Calculated properties

r2SCAN+rVV10//rev-vdW-DF2 run on BOH adsorbed on Ru(0001) (remark: the same calculation in rev-vdW-DF2 missed its lab check) finished: formation energy (against BH3(g), H2O(g) and H2(g)) = -2.83 eV